DFT results

Q: What does DFT (PBEsol) give for a Ga_Rh center in CrRh3 (Pm-3m) (on 1 of 24 sublattice sites)?
A: The near-Fermi-level density of states (DOS, window half-width ≈ 0.4 eV) is 0.973 states/eV per atom, the near-EF spin polarization is 34.82 %, the total magnetization of the cell is 9.953 μB and the maximum local spin moment is 1.875 μB.